Calculated properties

We ran r2SCAN ΔSCF on r2SCAN+rVV10 geometries on an O atom (bonded to C, and to Hf of the surface; O-C 1.19 Å, O-surface Hf 2.32 Å) of intact adsorbed CoCp(CO)2 on pristine monoclinic HfO2(-111) (surface coverage 0.76 nm⁻²) (remark: its lab check passed, but had no case like this) and found that its O 1s binding energy (referenced to the vacuum level of the adsorbate-free surface, calibrated to one measured line) is 538.19 eV, its ΔBE(O 1s) vs. the substrate peak is 2.71 eV, its initial-state part of BE(O 1s) − BE(substrate O 1s) is 2.17 eV and its final-state contribution to the O 1s core-level shift relative to the substrate peak is 0.54 eV.